an O vacancy with added N near the interface of amorphous Al2O3 on amorphous InGaZn4O7, 0.2 Å into the amorphous Al2O3 from interface 1 / TASK (remark: one site in one model; shallow levels aren't counted; includes a wider rearrangement of the stack; a charge that is stable in HSE06 wasn't tried in r2SCAN) / stable defect charge at EF − EV = 0, with EV that of a-InGaZn4O7 2 e / thermodynamically stable charge state for EF at the a-InGaZn4O7 CBM -1 e